* RaSmCdPSe2 (Pnma): r²SCAN+rVV10 (remark: 4f levels left out) theoretical VBM–CBM gap 1.64 eV
* CuReO4 (Cmcm): hybrid DFT (HSE06) net magnetization 0.00 μB per atom
* IrSiAs (No. 31), (110) surface plane: DFT (r2SCAN) workfunction 5.03 eV
* Al<sub>2</sub>Ru<sub>2</sub>Ca<sub>2</sub>SrB (No. 123): DFT (r2SCAN) incompressibility 48 GPa
* HfCe<sub>3</sub>O<sub>8</sub> (No. 15): DFT (r2SCAN) theoretical VBM–CBM gap 2.11 eV
* Y<sub>3</sub>LiSiS<sub>7</sub> (No. 173): DFT (r2SCAN) net magnetization 0.00 μB per atom
* NaSiBO<sub>4</sub> (No. 1), element: Na: DFT (r2SCAN) binding energy of the most weakly bound Na atom 5.24 eV, deinsertion voltage for the most easily removed sodium atom 5.24 V, V(pristine) − V(with one vacancy) for the most weakly bound Na atom 0.4 Å3, change in total magnetic moment of the cell on removing one Na atom 1 μ_B, Na deintercalation onset voltage 5.24 V
* Lu<sub>2</sub>BaTe<sub>4</sub> (No. 62): r²SCAN+rVV10 incompressibility 46 GPa
* FeB-type MnB (Pnma): DFT (r2SCAN) incompressibility 271 GPa
* TaAlO<sub>4</sub> (No. 109): DFT-LDA net magnetization 0.00 μB per atom
* Ta<sub>2</sub>In<sub>2</sub>Ba<sub>2</sub>O<sub>9</sub> (No. 164): DFT (r2SCAN) net magnetization 0.00 μB per atom
* KBaCuTeO6 (Imm2): hybrid DFT (HSE06) theoretical E<sub>g</sub>^dir 2.01 eV, theoretical band gap with SOC 1.73 eV
* Ca5B3N6 (Im-3m): r²SCAN+rVV10 E<sub>surf</sub> for the lowest-energy termination of the most easily formed face 0.71 J m⁻²
* CaGeAs (No. 63): r²SCAN+rVV10 mean atomic volume 25.0 Å3/atom
* HfCa<sub>4</sub>N<sub>4</sub> (No. 2): DFT (r2SCAN) mean atomic volume 16.8 Å3/atom
* Mg15V2O18 (C2/m): r²SCAN+U heat of formation -2.95 eV per atom
* OsFeSc<sub>4</sub>CsTe<sub>2</sub> (No. 25): DFT (r2SCAN) theoretical VBM–CBM gap 0.00 eV
* VGaNa<sub>4</sub>N<sub>4</sub> (No. 23): DFT (r2SCAN) net magnetization 0.00 μB per atom
* Li2FeO2 (P42/nmc): r²SCAN+U mass density 3.40 g/cc, energy relative to competing phases 110 meV/atom
* CuAlSiTe4 (Pc): r²SCAN+rVV10 heat of formation -0.24 eV per atom
* Al<sub>3</sub>Nb<sub>3</sub>C (No. 227): DFT (r2SCAN) net magnetization 0.00 μB per atom
* Sn<sub>4</sub>Ni<sub>2</sub>Te (No. 166), (0001) surface plane, no spin: DFT (r2SCAN) surface formation energy 0.06 J m⁻²
* SnNb<sub>3</sub>CsSb<sub>4</sub> (No. 191): r²SCAN+rVV10 incompressibility 34 GPa
* PtBaGe (No. 187): DFT (r2SCAN) theoretical VBM–CBM gap 0.00 eV
* RhCu<sub>2</sub>SiTe<sub>4</sub> (No. 121): hybrid DFT (HSE06) theoretical E<sub>g</sub>^dir 0.44 eV, mass density 6.03 g/cc, energy relative to competing phases 217 meV/atom
* Hf<sub>3</sub>SbS (No. 129): r²SCAN+D4 theoretical VBM–CBM gap 0.00 eV
* HgCdS2 (I-42d): DD-r²SCANH with spin-orbit coupling bandgap difference (lowest direct − fundamental, DD-r2SCANH) 0.00 eV
* Ba2LaCu2TaO9 (P4/mmm): DFT (r2SCAN) net magnetization 0.00 μB per atom
* FrRb11(OCN)12 (C2): r²SCANh theoretical VBM–CBM gap 5.93 eV
* HgSr<sub>4</sub>As<sub>2</sub>S<sub>2</sub> (No. 139): DFT (r2SCAN) mean atomic volume 30.7 Å3/atom
* Hf11Au6N6 (Cmcm), (010) surface: DFT (r2SCAN) surface formation energy 1.39 J m⁻²
* V2Ga (P4/nmm): DFT (r2SCAN) mass density 6.56 g/cc, energy relative to competing phases 187 meV/atom, crystal binding energy relative to isolated atoms 4.16 eV per atom, DOS(E<sub>F</sub>) 0.42 per eV per atom